DFT results

formula; space group; system; method; longest center-to-vertex distance in the Al coordination polyhedron [Å]; strain component in the direction normal to (001) [%]
ordered In₀.₂₅Ga₀.₃₇₅Al₀.₃₇₅N; Pm; (001) in-plane biaxial strain of -3%; DFT-r2SCAN; 1.904; 1.557